When In2Ca4O in I41/amd is calculated with r2SCAN+rVV10, the shear modulus is 40 GPa and the modulus of elasticity in tension is 94 GPa.